Within HISS + one-dimensional multiphonon theory with HSE06 coupling, a nitrogen-on-oxygen substitution next to an interstitial hydrogen atom in c-indium sesquioxide (net spin 1 μB at charge +3 and 0 μB at charge +2, in a metastable form at charge +2) (remark: it has rearranged away from the named sites; one charge is never the lowest (negative U); the pair isn't bound at some charges; the carrier changes its orbital on the way; other routes probably dominate; such values missed their lab check badly, and real capture can be far faster) is found to have a direct multiphonon capture cross-section at 300 K (electron capture at charge +3) of 1.1e-14 cm².

Within r2SCAN + one-dimensional multiphonon theory with HSE06 coupling, a sulfur-on-oxygen substitution next to an oxygen-site vacancy in zinc(II) oxide (ZnO) (net spin 1 μB at charge +1 and 0 μB at charge 0) (remark: one charge is never the lowest (negative U); near or past the s-wave limit, so it only shows fast capture; such values missed their lab check badly, and real capture can be far faster) is found to have a direct multiphonon capture cross-section at 300 K (electron capture at charge +1) of 2.4e-12 cm².

Within DD-r2SCAN + one-dimensional multiphonon theory with HSE06 coupling, a substitutional germanium impurity next to a substitutional nitrogen impurity in silicon (Si) (net spin 1 μB at charge 0 and 0 μB at charge -1) (remark: such values missed their lab check badly, and real capture can be far faster) is found to have a direct multiphonon capture cross-section at 300 K (electron capture at charge 0) of 4.8e-14 cm².